First-principles data

Formula & Case & Method & Remark & Result \\
\hline
amorphous InGaZnO4 & Ga atom (bonded to 5 O; 3.99 Å from the defect) at an O vacancy holding two H (charge 0; as two H on metals; the missing O was bonded to 1 Ga and 3 Zn; nearest metals Zn at 1.7 Å, Zn at 1.9 Å, Zn at 2.5 Å, Ga at 3.1 Å and In at 3.4 Å) & HSE06 on r2SCAN geometries & such values missed their lab check; a learned potential made the glass & ⁷¹Ga quadrupole coupling constant (C_Q) 11.7 MHz \\
hexagonal 2H-MoSe$_{2}$ (P63/mmc) with Mo sites 4.17% occupied by Ta (6.7×10²⁰ dopants/cm³) & bulk layered crystal, periodic array of neutral dopants, at the undoped r2SCAN+rVV10 lattice, no spin-orbit coupling & LAK on r2SCAN+rVV10 geometries & not checked against measurements & doped-to-undoped band velocity ratio at the Fermi surface, corrected for supercell band folding 0.92; spectral weight of the band crossing E$_{F}$ after unfolding 78 %; relative Ta weight in the band's Fermi-surface states 5.4 %; fraction of the band on the replaced host atom prior to doping, at the Fermi surface 3.2 % \\